With r2SCAN, we obtain for Y2InAl2 (Cmmm) a density ρ of 4.99 g/cm3, an energy relative to the most stable decomposition products of 28 meV/atom, an energy of cohesion of 4.13 eV atom⁻¹ and a DOS at EF of 0.52 per eV per atom.
Calculations on TeSO4 (Cc) with HSE06 yield a static k value of 16.